Calculated properties

| formula | symmetry | theory | result | experiment |
|---|---|---|---|---|
| triclinic Cu2O5Si | P-1, no. 2 | r2SCAN | D_calc 3.79 g cm⁻³; E_hull (compound itself excluded from the hull) 87 meV/atom; energy of cohesion 4.77 eV per atom; D(EF) 0.08 per eV per atom | - |
| rhombohedral Br5Ga3 | R3, no. 146 | r²SCAN+rVV10 | D_calc 3.87 g cm⁻³; E_hull (compound itself excluded from the hull) 51 meV/atom; energy of cohesion 2.80 eV per atom | - |
| orthorhombic Mn2Pd3V | Amm2, no. 38 | r2SCAN | D_calc 9.00 g cm⁻³; E_hull (compound itself excluded from the hull) 119 meV/atom; energy of cohesion 4.24 eV per atom; D(EF) 0.53 per eV per atom | - |
| orthorhombic N4Si2Ti | Pnma, no. 62 | r2SCAN | D_calc 3.49 g cm⁻³; energy of cohesion 6.11 eV per atom | - |
| rhombohedral Bi2O3 | R3m, no. 160 | r2SCAN | D_calc 5.68 g cm⁻³; E_hull (compound itself excluded from the hull) 179 meV/atom; energy of cohesion 3.72 eV per atom | Bi2O3 (P21/c): cohesive energy 3.61 eV per atom (heats of formation); Bi2O3 (α (bismite), P21/c): density 9.371 g/cm³ (298 K, X-ray density) |
| orthorhombic O5RuSr2 | Pnma, no. 62 | r2SCAN | D_calc 5.57 g cm⁻³; E_hull (compound itself excluded from the hull) 14 meV/atom; energy of cohesion 5.17 eV per atom | - |
| hexagonal DyN2Zr3 | P6_3/mmc, no. 194 | r2SCAN | D_calc 7.60 g cm⁻³; E_hull (compound itself excluded from the hull) 75 meV/atom; D(EF) 0.59 per eV per atom | - |
| tetragonal S2SrZn | P4/mbm, no. 127 | r2SCAN | D_calc 3.72 g cm⁻³; E_hull (compound itself excluded from the hull) 250 meV/atom; energy of cohesion 3.77 eV per atom | - |
| monoclinic FeMn2Na3O10Sc3Zn | Cm, no. 8 | r2SCAN | D_calc 4.16 g cm⁻³; E_hull (compound itself excluded from the hull) 56 meV/atom; energy of cohesion 5.34 eV per atom | - |
| Cu2Ga5O2N | Cc | r2SCAN | D_calc 6.26 g cm⁻³; E_hull (compound itself excluded from the hull) 100 meV/atom; energy of cohesion 4.03 eV per atom; D(EF) 0.10 per eV per atom | - |
| ZrTa2C2 | R-3m | r2SCAN | D_calc 11.77 g cm⁻³; E_hull (compound itself excluded from the hull) 96 meV/atom; energy of cohesion 8.09 eV per atom; D(EF) 0.30 per eV per atom | - |
| triclinic Hf2O6Si | P-1, no. 2 | r2SCAN | D_calc 7.99 g cm⁻³; E_hull (compound itself excluded from the hull) 48 meV/atom | - |
| orthorhombic As2Cs2Ni | Pmma, no. 51 | r2SCAN | D_calc 4.39 g cm⁻³; E_hull (compound itself excluded from the hull) 42 meV/atom; energy of cohesion 2.85 eV per atom | - |
| monoclinic InLaN5Sc3 | C2/m, no. 12 | r2SCAN | D_calc 5.89 g cm⁻³; E_hull (compound itself excluded from the hull) 57 meV/atom; energy of cohesion 5.81 eV per atom | - |
| hexagonal AsAuCa | P6_3/mmc, no. 194 | r²SCAN+rVV10 | D_calc 7.86 g cm⁻³; E_hull (compound itself excluded from the hull) -115 meV/atom; energy of cohesion 4.01 eV per atom; D(EF) 0.03 per eV per atom | - |
| rhombohedral CoFe6Pt | R-3m, no. 166 | r2SCAN | D_calc 10.00 g cm⁻³; E_hull (compound itself excluded from the hull) 17 meV/atom; energy of cohesion 4.96 eV per atom; D(EF) 0.39 per eV per atom | - |
| triclinic Cr2Se5Sn | P-1, no. 2 | r²SCAN+rVV10 | D_calc 5.73 g cm⁻³; E_hull (compound itself excluded from the hull) 12 meV/atom; energy of cohesion 3.73 eV per atom | - |
| Au2RuTe3 | P63/mmc | r²SCAN+rVV10 | D_calc 9.13 g cm⁻³; E_hull (compound itself excluded from the hull) 372 meV/atom; energy of cohesion 3.50 eV per atom; D(EF) 0.72 per eV per atom | - |
| triclinic Si2VW | P1, no. 1 | r2SCAN | D_calc 9.14 g cm⁻³; E_hull (compound itself excluded from the hull) 125 meV/atom; energy of cohesion 5.80 eV per atom; D(EF) 0.54 per eV per atom | - |
| PtTiSF6 | I-42d | r²SCAN+U+rVV10 | D_calc 4.94 g cm⁻³; E_hull (compound itself excluded from the hull) 95 meV/atom | - |
| cubic PbPrPt | F-43m, no. 216 | r2SCAN | D_calc 11.06 g cm⁻³; E_hull (compound itself excluded from the hull) 62 meV/atom; D(EF) 1.64 per eV per atom | - |
| orthorhombic IrO6YZr | Pca2_1, no. 29 | r2SCAN | D_calc 7.02 g cm⁻³; E_hull (compound itself excluded from the hull) 46 meV/atom; energy of cohesion 6.39 eV per atom | - |
| hexagonal C2Hf5 | P6_3/mmc, no. 194 | r2SCAN | D_calc 12.63 g cm⁻³; E_hull (compound itself excluded from the hull) 48 meV/atom; energy of cohesion 7.34 eV per atom; D(EF) 0.56 per eV per atom | - |
| orthorhombic AgNO4Rb2 | Pmm2, no. 25 | r2SCAN | D_calc 3.86 g cm⁻³; E_hull (compound itself excluded from the hull) 74 meV/atom; energy of cohesion 3.45 eV per atom | - |